DFT results

Calculations on the reaction O-H* + Ru(EtCp)2 → O-Ru(EtCp)* + EtCpH (Ru(EtCp)2 = bis(ethylcyclopentadienyl)ruthenium) at a full inhibitor layer of tris(dimethylamino)(methyl)silane (bound by SiMe(NMe2)3 + H* → SiC5H15N2* + C2H7N; 1.4 per nm²), less one molecule per cell, on a-SiO2 slab with 4.1 surface OH per nm² (1.45 nm² cell, gas at 10 Pa) with transition-state theory on HSE06-D3(BJ)//r2SCAN+rVV10 (remark: not checked against measurements; one patch of a glass that a learned potential made; the slab has a lower form; with estimated vibrations) yield an Arrhenius Ea of the reaction from the adsorbed state at 250 °C of 2.18 eV, a log10 of the surface reaction rate constant relative to the adsorbed state, k in s⁻¹, T = 250 °C of -8.2, a lg(k_rev/s⁻¹), T = 250 °C of 2.2, a −kB d ln k_des/d(1/T) of the gaseous product at 250 °C of 1.76 eV, a log10 of the desorption rate constant of the gaseous product in s⁻¹ at 250 °C of -0.9 and a log₁₀ of the forward reaction rate per surface site (s⁻¹) at 250 °C, back reaction ignored of -11.4.